DFT results

LiReN₂ [P6₃/mmc, no. 194] by HSE06 -> theoretical direct band gap 2.93 eV
LiVI3 [R-3] by r2SCAN+rVV10 -> ρ 4.89 g cm⁻³, formation energy ΔE_cp relative to the most competing phases 39 meV per atom, cohesive energy per atom 3.20 eV per atom